Calculated properties

Crystal  Symmetry  System  Functional  Result
AlIn₃As₃Sb  Pmm2  -  hybrid DFT (HSE06)  lowest optical-branch frequency at the BZ center (negative for an imaginary mode) 45.03 cm⁻¹
AlGaAg₂O₄  Pnnm  -  PET-OMAD-S (machine-learned potential)  lowest optical-branch frequency at the BZ center (negative for an imaginary mode) 41.13 cm⁻¹; lattice thermal conductivity at room temperature, averaged over x, y and z 19.19 W m-1 K-1; average lattice thermal conductivity of the isotopically pure crystal at room temperature 19.45 W m-1 K-1
NiMo  P4/nmm  -  hybrid DFT (HSE06)  lowest optical-branch frequency at the BZ center (negative for an imaginary mode) -183.0 cm⁻¹
Ga₃Cu₂La  P6/mmm  -1.6% biaxial strain in the (10-10) plane  DFT (r2SCAN)  lowest optical-branch frequency at the BZ center (negative for an imaginary mode) 87.94 cm⁻¹
In₂CdAu₉  P3̄m1  -  DFT-PBEsol  lowest optical-branch frequency at the BZ center (negative for an imaginary mode) 34.87 cm⁻¹
GeSi₃C₃Sn  R3m  -  PET-OMAD-S (machine-learned potential)  lowest optical-branch frequency at the BZ center (negative for an imaginary mode) 87.89 cm⁻¹
Al₄BAs₃Sb₂  R3m  at 1 GPa  PET-OMat-S (machine-learned potential)  lowest optical-branch frequency at the BZ center (negative for an imaginary mode) 35.47 cm⁻¹
Ni₅Ti  Cmmm  -  DFT (r2SCAN)  lowest optical-branch frequency at the BZ center (negative for an imaginary mode) 184.9 cm⁻¹